Simulation summary

compound; functional; remark; result
monolayer In2Se3-up stacked on monolayer SnSe; r2SCAN+rVV10; unreliable, as it has next to no gap; "interface binding energy 19.43 meV/Å²; vdW gap width 3.272 Å; interface dipole Δ 0.661 eV"
Cu₂As on 4H-SiC(0001̄); r²SCAN; -; energy per unit interface area 1.42 J m⁻²
Pm-3m HoHg(110) on Pnma GeS(001); r2SCAN+rVV10 with HSE06 band edges; "this method failed a lab check: a barrier's change between two metals on one substrate; 4f levels left out"; "electron injection barrier 1.21 eV; hole injection barrier 0.48 eV"
Ca(OH)₂(0001) (P3̄m1) on Rh(111) (Fm3̄m); r2SCAN+rVV10; this method missed its lab check; film's out-of-plane static permittivity 4.30